Compound	Space group	Case	Theory	Result
Y$_{2}$AlN$_{3}$	No. 71	+0.8% (010) biaxial strain	r²SCAN	longest center-to-vertex distance in the N coordination polyhedron 2.468 Å; strain along the (010) plane normal -0.601 %
LaAsO$_{3}$	No. 160	-	PBEsol	enthalpy of formation -2.4 eV per atom